DFT results

Compound & Symmetry & Case & Theory & Remark & Theoretical energy band gap [eV] \\
\hline
BaSrLaRuO$_{6}$ & No. 216 & - & DFT (LDA) & not the ground state & 0.00 \\
dimorphite (As$_{4}$S$_{3}$) & - & +1% biaxial strain in (001), no Poisson relaxation & HSE06+D3 & - & 3.01 \\
Zn3Al2Se6 & R3 & - & DFT-HSE06 & - & 2.83 \\
Cs$_{4}$Se$_{2}$TeS$_{3}$ & No. 1 & P1 chemical order, 25% hetero-pairs & DFT-HSE06 & doubtful: a label or description may not fit the structure that was computed & 1.84 \\
AgPbSeF & No. 129 & (001) plane strained biaxially by +1% & DFT-HSE06 & - & 1.95 \\
Au$_{2}$Ga & No. 225 & - & DFT-HSE06 & - & 0.00 \\
NbCr$_{3}$Al$_{2}$C$_{2}$ & No. 156 & (0001) plane strained biaxially by -3% & rMS-RPBEl & - & 0.00 \\
Ta$_{3}$W$_{3}$Ti$_{2}$ & No. 71 & pressurized to 16 GPa & DFT-r2SCAN & - & 0.00 \\
Ca$_{3}$Hg$_{2}$As$_{4}$ & No. 12 & cell parameters taken from Ca$_{3}$Zn$_{2}$As$_{4}$ & SOGGA & - & 0.00 \\
Na$_{2}$InGaSe$_{4}$ & No. 38 & - & sX-LDA & - & 1.35 \\
C$_{8}$H$_{8}$BrNO$_{2}$ & No. 4 & strained +4.5% in shear between [100] and [010] & HSE06+D3(BJ) & - & 3.35 \\
CuGa$_{3}$As$_{2}$Se$_{2}$ & No. 115 & - & DFT-PBEsol & - & 0.00 \\